First-principles data

When B2 InRh (under biaxial strain of +3% in the (001) plane) is calculated with MS2, the density of states within about 0.2 eV of the Fermi energy is 0.545 states/eV per atom and the ⟨v_F⟩ is 3.988 10⁵ m/s. When Se6SnTaZr in Cm (in the unit cell of ZrTaSnS6) is calculated with optB86b-vdW, the density of states within about 0.2 eV of the Fermi energy is 0.247 states/eV per atom. We ran HSE on BaPt3Cu2 in P6/mmm (-2.4% uniaxial strain along [0001]) and found that its density of states within about 0.2 eV of the Fermi energy is 0.223 states/eV per atom, its elastic strain energy is 5.814 meV atom⁻¹ and its σ (uniaxial, tension positive) is -4.371 GPa. We ran GGA-PBEsol on NbPd2 in Immm (at 3 GPa) and found that its density of states within about 0.2 eV of the Fermi energy is 0.602 states/eV per atom and its ⟨v_F⟩ is 5.662 10⁵ m/s. When CuTi3 in Pm-3m (under biaxial strain of -0.5% in the (110) plane) is calculated with WC, the density of states within about 0.2 eV of the Fermi energy is 1.656 states/eV per atom and the ⟨v_F⟩ is 1.662 10⁵ m/s. We ran r2SCAN-L on GaLa3Ru in Fmmm and found that its density of states within about 0.2 eV of the Fermi energy is 0.730 states/eV per atom. We ran GGA-PBEsol on Au3CoIn3Ni3 in P3m1 and found that its density of states within about 0.2 eV of the Fermi energy is 0.701 states/eV per atom, its spin polarisation in the vicinity of the Fermi level is -4.57 % and its maximum local spin moment is 0.162 μB. We ran AM05 on La2YBiSb in Pmc21 and found that its density of states within about 0.2 eV of the Fermi energy is 1.099 states/eV per atom. When AlIrLi2 in I4/mmm (in the unit cell of MgIrLi2) is calculated with AM05 (remark: doubtful), the density of states within about 0.2 eV of the Fermi energy is 0.396 states/eV per atom and the ⟨v_F⟩ is 6.472 10⁵ m/s. We ran SOGGA on Ni7Si in Fm-3m (-1.2% uniaxial strain along [111]) and found that its density of states within about 0.2 eV of the Fermi energy is 1.292 states/eV per atom, its spin polarisation in the vicinity of the Fermi level is -59.20 %, its maximum local spin moment is 0.509 μB, its elastic strain energy is 1.743 meV atom⁻¹ and its σ (uniaxial, tension positive) is -4.470 GPa. When Co2PtPd in P4/mmm (+0.5% uniaxial strain along [001]) is calculated with DFT-LDA, the density of states within about 0.2 eV of the Fermi energy is 1.153 states/eV per atom, the spin polarisation in the vicinity of the Fermi level is -66.08 %, the maximum local spin moment is 1.849 μB, the magneto-crystalline anisotropy energy per atom (positive values indicate an easy axis) is 0.478 meV atom⁻¹, the magnetocrystalline anisotropy energy per unit volume (positive values favor an easy axis) is 6.129 MJ/m³ and the μ_orb of the most magnetic element is 0.099 μB. When TaV5 in P-62m is calculated with GGA-PBEsol, the density of states within about 0.2 eV of the Fermi energy is 1.589 states/eV per atom. We ran r²SCAN on ScNbRuIn in P4mm (-0.8% uniaxial strain along [100]) and found that its density of states within about 0.2 eV of the Fermi energy is 0.756 states/eV per atom, its ⟨v_F⟩ is 2.432 10⁵ m/s, its elastic strain energy is 0.849 meV atom⁻¹ and its σ (uniaxial, tension positive) is -1.678 GPa. We ran GGA-PBEsol on CoGeRh2 in I4/mmm and found that its density of states within about 0.2 eV of the Fermi energy is 1.008 states/eV per atom, its ⟨v_F⟩ is 2.663 10⁵ m/s, its spin polarisation in the vicinity of the Fermi level is -39.86 %, its maximum local spin moment is 1.607 μB, its magneto-crystalline anisotropy energy per atom (positive values indicate an easy axis) is -0.164 meV atom⁻¹ and its magnetocrystalline anisotropy energy per unit volume (positive values favor an easy axis) is -2.053 MJ/m³. We ran BEEF-vdW on Sr2RuAlO6 in Fm-3m (+1% biaxial strain in the (001) plane) (remark: not the ground state) and found that its density of states within about 0.2 eV of the Fermi energy is 0.132 states/eV per atom, its spin polarisation in the vicinity of the Fermi level is 31.95 %, its maximum local spin moment is 1.865 μB, its elastic strain energy is 1.845 meV atom⁻¹ and its average in-plane stress (σ_xx + σ_yy)/2 (tensile > 0) is 2.738 GPa. We ran rev-vdW-DF2 on PdAgBr6 in C2/m (+1% biaxial strain in the (001) plane) and found that its density of states within about 0.2 eV of the Fermi energy is 0.354 states/eV per atom. When C2Nb in P6/mmm is calculated with MS2, the density of states within about 0.2 eV of the Fermi energy is 0.439 states/eV per atom and the ⟨v_F⟩ is 8.197 10⁵ m/s. When GeHg8 in I4/mmm (in the unit cell of Au8Ge) is calculated with GGA-PBEsol (remark: doubtful), the density of states within about 0.2 eV of the Fermi energy is 0.261 states/eV per atom. When AuSr2Zn in P21/m (under biaxial strain of -1.5% in the (001) plane) is calculated with BEEF-vdW, the density of states within about 0.2 eV of the Fermi energy is 0.679 states/eV per atom. When AsBa2CaN in P4/mmm (in the unit cell of Sr2CaNAs) is calculated with r²SCAN, the density of states within about 0.2 eV of the Fermi energy is 0.150 states/eV per atom. We ran HISS on In5S4Si in I4/m (in the unit cell of Sc5SiS4) and found that its density of states within about 0.2 eV of the Fermi energy is 0.180 states/eV per atom. We ran rev-vdW-DF2 on Ge3S4Te2 in P3m1 (-0.5% biaxial strain in the (0001) plane) and found that its density of states within about 0.2 eV of the Fermi energy is 0.438 states/eV per atom, its elastic strain energy is 0.526 meV atom⁻¹ and its average in-plane stress (σ_xx + σ_yy)/2 (tensile > 0) is -0.752 GPa. When LiPd2Sb in Fm-3m is calculated with GGA-PBEsol, the density of states within about 0.2 eV of the Fermi energy is 0.403 states/eV per atom and the ⟨v_F⟩ is 8.064 10⁵ m/s. We ran HSE on AuNi5 in P4/mmm (remark: doubtful: the run may have ended in a false, metastable or unconverged electronic or spin state) and found that its density of states within about 0.2 eV of the Fermi energy is 0.358 states/eV per atom, its spin polarisation in the vicinity of the Fermi level is -40.34 %, its single-crystal elastic constant C11 is 317.0 GPa, its single-crystal elastic constant C12 is -20.86 GPa, its single-crystal elastic constant C13 is 169.4 GPa and its single-crystal elastic constant C33 is 151.4 GPa.